crystal, system, functional, remark, formation energy of the charge -1 defect at its most stable site as an OH group with two electrons trapped alongside [eV]
H_i in amorphous InGaZnO4 generated with a cooling rate of 270 K/ps, "168-atom sample no. 5, Fermi level at the conduction band minimum, against ½H2", HISS, a learned potential made the glass; not checked against measurements; includes a lasting rearrangement of the glass, -1.56